{"compound": "CdAl₁₁", "space_group": "Amm2", "method": "r2SCAN meta-GGA", "electronic density of states near the Fermi level (within about 0.4 eV) [states/eV per atom]": 0.355}